| formula | symmetry | case | theory | remark | energy relative to the P3m1 order with 33% unlike pairs [meV/atom] |
|---|---|---|---|---|---|
| indium gallium aluminum phosphide (InGaAlP3) | P3m1, trigonal | ordering with P3m1 symmetry, 0% of pairs unlike | SCAN | doubtful: it includes the strain energy of another functional's geometry | -0.763 |
| CuPt-ordered Ga2PAs | R3m | - | PET-OMat-S+D3(BJ) (machine-learned potential) | - | 0.062 |
| magnesium zinc oxide (MgZn2O3) | P3m1, trigonal | ordering with P3m1 symmetry, 17% of pairs unlike | LAK | doubtful: it includes the strain energy of another functional's geometry | 1.077 |
| SnSiGe2 | P3m1, trigonal | ordering with P3m1 symmetry, 17% of pairs unlike | DFT-LDA | doubtful: it includes the strain energy of another functional's geometry | 0.134 |
| Cd2SSe | P3m1, trigonal | ordering with P3m1 symmetry, 17% of pairs unlike | HSE | doubtful: it includes the strain energy of another functional's geometry | -0.457 |
| gallium aluminum nitride (Ga2AlN3) | P63mc, hexagonal | - | revPBE | doubtful: it includes the strain energy of another functional's geometry | -0.001 |
| In3P2As | P3m1 | P3m1 order with 17% unlike pairs | DFT-LDA | - | -0.081 |
| magnesium zinc oxide (MgZnO2) | P3m1, trigonal | ordering with P3m1 symmetry, 17% of pairs unlike | DFT-LDA | doubtful: it includes the strain energy of another functional's geometry | 2.242 |
| GaAlN2 | P3m1 | P3m1 order with 17% unlike pairs | PET-OMAD-S+D3(BJ) (machine-learned potential) | - | -0.372 |
| Cd3SeTe2 | P63mc | - | GGA-PBEsol | - | -0.005 |